HISS run on ordered GeS₀.₅Te₀.₅ (010) [#11], 6.0 Å film finished: ionization energy = 5.37 eV
PBEsol run on Ag₇Al₃ [#6], Cd atom occupying an Ag lattice site (Cd(Ag)) (site 3 of 7), 1 in 28 finished: density of states within about 0.4 eV of the Fermi level = 0.245 states/eV per atom